Within r²SCAN, the (S_N–S_N) defect complex in GaN is found to have a lowest calculated energy vs. the NN pair (charge +2, separation 4.5 Å) of -0.20 eV.
Within r²SCAN, the (C_O–Mg_Hf) defect complex in monoclinic HfO2 [P2_1/c, No. 14] is found to have a lowest calculated energy vs. the NN pair (charge -4, separation 4.6 Å) of -0.83 eV and a lowest calculated energy vs. the NN pair (charge -4, separation 4.92 Å) of -0.89 eV.